With r²SCAN, we obtain for LiMg2Ga3 in Cmmm, orthorhombic a flat-surface absorptance averaged over the solar spectrum of 18 %, a plasmonic figure of merit −ε′/ε″ at 300 nm of 1.46, a reflectivity R(λ = 300 nm) of 74 %, a luminous transmittance in daylight (10 nm film) of 30 % and a polarization contrast in reflectance at 300 nm of 9 points.
With r²SCAN, we obtain for LuMnC2 in Pnma a magnetic moment per atom of 0.00 μB per atom.
Calculations on Cu2MoTe4 in I-42m, tetragonal (gap: HSE06, wavelength: 589, thickness: 500) with r²SCAN with independent particles and HSE06's gap yield an IPA optical dielectric constant of 11.80.
Calculations on In4SiS4 in Cc with r²SCAN+rVV10 yield a ρ of 4.48 g/cc, an E_hull (compound itself excluded from the hull) of 92 meV/atom and a cohesion energy of 3.61 eV atom⁻¹.
Calculations on Rb2C6H in P-3m1 with r²SCAN+rVV10 yield a calculated band-gap energy of 0.00 eV.
Calculations on AlB2-type CaB2 with r²SCAN, from the optical spectrum yield a Drude plasma frequency of 4.60 eV.
With r²SCAN, we obtain for Ag2BeSiTe4 in I-4, tetragonal a formation energy per atom of -0.20 eV atom⁻¹.
Calculations on RbKSe3 in Cmc21 (temperature: 300) with r²SCAN yield a largest eigenvalue of κ_lat (r2SCAN, phonon BTE, T = 300 K) of 0.62 W/mK, a lattice thermal conductivity along the least conductive direction at room temperature (BTE, r2SCAN) of 0.49 W/mK, a κ_L,max/κ_L,min at room temperature (r2SCAN, BTE) of 1.26, a direction-averaged phonon thermal conductivity of the isotopically pure crystal at room temperature from the Boltzmann transport equation with r2SCAN of 0.54 W/mK, a mean relative phonon linewidth at room temperature (r2SCAN) of 5.5 % and a r2SCAN coherence fraction κ_C/(κ_P + κ_C) at room temperature of 22 %.
With r²SCAN, we obtain for NbS in I41md, tetragonal a formation energy per atom of -1.08 eV atom⁻¹.
With PBE, from the optical spectrum, we obtain for Zr3Ru2Pd in P-3m1, trigonal (wavelength: 633, thickness: 10) a Drude plasma frequency of 4.09 eV.
With anisotropic Eliashberg theory in PBEsol, we obtain for AcCuO3 in Pm-3m, cubic a critical temperature within the anisotropic Migdal–Eliashberg formalism of 0.0 K.
Calculations on GaIBr4Cl4 in P1 with HSE06 yield a calculated band-gap energy of 2.68 eV.